Compound & Symmetry & Case & measured & Method & Remark & Result \\
\hline
rhombohedral hafnium disulfide (HfS$_2$) & No. 166 & - & - & HSE06+D3 & - & calculated smallest valence-to-conduction band gap at the same k-point 2.952 eV \\
orthorhombic MgHg$_2$S$_3$ & No. 44 & - & - & r2SCAN meta-GGA & - & V/N 24.8 A^3/atom \\
InLaTe2 & R3m & - & - & r2SCAN meta-GGA & without LO-TO splitting & ω$_{max}$(Γ) 133 1/cm \\
Sn2As2Te5 & P-3m1 & +2% biaxial strain in the (0001) plane & - & r²SCAN+rVV10 & doubtful: the gap is so narrow that the bands may be crossed or inverted & calculated smallest valence-to-conduction band gap at the same k-point 0.158 eV \\
orthorhombic Sr$_2$ZnO$_3$ & No. 44 & - & - & DFT (PBEsol) & - & V/N 14.8 A^3/atom \\
rhombohedral Mo$_2$Ru$_4$AgAl & No. 166 & - & - & r2SCAN meta-GGA & doubtful & room-temperature resistivity 54.7 μΩ·cm \\
orthorhombic CoCuAg$_8$ & No. 65 & - & - & r2SCAN meta-GGA & not the ground state & enthalpy of formation 0.12 eV per atom \\
SrWO4 & I41/a & on the lattice of BaWO4 & unstrained SrWO4 (scheelite, I41/a): refractive index 1.9267 (single crystal, at 435.8 nm, in the basal plane, minimum deviation prism) & r2SCAN meta-GGA & - & wavenumber of the lowest-lying optical phonon at the Brillouin zone centre (negative if imaginary) 67.53 1/cm; average ε$_∞$ 3.053; static refractive index n(0) averaged over directions 1.747; optical anisotropy Δn (n$_e$ − n$_o$) 0.000 \\
ZrTe & P63mc & - & - & DFT-LDA & - & calculated band gap E$_g$ 0.00 eV \\
tetragonal Y$_3$AgZn$_2$ & No. 123 & - & - & AM05 & - & average DOS within approximately ±0.2 eV of the Fermi level 0.961 states/eV per atom \\
hexagonal SrAuAg & No. 187 & - & - & optB88-vdW & - & θ$_D$^el 163.4 K \\
cubic Eu$_2$FeH$_6$ & No. 225 & -0.5% biaxial strain in the (001) plane & - & DFT (PBEsol) & - & largest atomic spin magnetic moment 6.551 μB; E(ε) − E(0) 0.309 meV atom⁻¹; half-trace of the in-plane stress tensor (compression negative) -0.704 GPa \\